r²SCAN run on cubic Li2O (111) surface (Fm-3m, No. 225) finished: E_surf = 0.66 J m-2
r²SCAN run on monoclinic Co4Ni (P21/m, No. 11) finished: cell volume per atom = 10.6 Å^3/atom
r²SCAN run on rhombohedral CaNi (R-3m, No. 166) finished: calculated density = 3.32 g/cm^3, cohesive energy per atom = 3.48 eV/atom, D(EF) = 0.647 per eV per atom
r²SCAN+rVV10 run on tetragonal Pt2ZnIn (I4/mmm, No. 139) finished: formation energy = -0.55 eV/atom
PET-MAD, harmonic, on a structure that the potential relaxed and DFT didn't run on trigonal NiGe4 (P-3m1, No. 164) finished: wavenumber of the lowest-lying q = 0 optical phonon computed with an ML potential (negative for an unstable mode) = 7 cm-1, ML-potential frequency of the top Gamma-point phonon excluding the LO shift = 288 cm-1, minimum phonon frequency over cell-doubling q-points with a machine-learned interatomic potential (negative values denote imaginary frequencies) = 3 cm-1, most negative phonon frequency (MLIP, 0 if no imaginary modes) = 0 cm-1, phonon ω_max (MLIP) = 288 cm-1, ⟨ωph⟩ (ML potential) = 171 cm-1
GGA-PBEsol run on Nb2V3Ge (R-3m), (20-25) surface finished: E_surf = 2.71 J m-2
r²SCAN run on monoclinic Ba3Cu2Ga (C2/m, No. 12) finished: formation energy = -0.17 eV/atom
r²SCAN run on monoclinic Li4FeNbSi2O9(O2) (Pm, No. 6) finished: cell volume per atom = 10.3 Å^3/atom
r²SCAN+rVV10 run on monoclinic MnSi2Bi (C2/m, No. 12) finished: maximum magnetic moment on an individual atom = 1.60 μB, magnetisation μ0M = 0.00 T, unsigned degree of spin polarisation at EF = 0.00 %
r²SCAN run on hexagonal Sc2Co12P7 (P-6, No. 174) finished: magnetic moment per atom = 0.29 μ_B/atom
r²SCAN run on K3BaNb4O12 (Im-3m), (310) surface finished: E_surf = 1.21 J m-2
r²SCAN+rVV10 run on orthorhombic Mg2Cd3S5 (Imm2, No. 44) finished: cell volume per atom = 24.0 Å^3/atom
r²SCAN+rVV10 run on triclinic GeTeS4 (P1, No. 1) finished: calculated density = 3.40 g/cm^3, energy relative to competing phases = 41 meV/atom, cohesive energy per atom = 3.30 eV/atom
r²SCAN+rVV10 run on MgW2CoP4 (R-3m) finished: formation energy = -0.51 eV/atom
r²SCAN run on CaMg2Te3 (Pnma) finished: formation energy = -1.28 eV/atom
r²SCAN run on monoclinic Ti3Ag2Ge3 (P21/m, No. 11) finished: formation energy = -0.41 eV/atom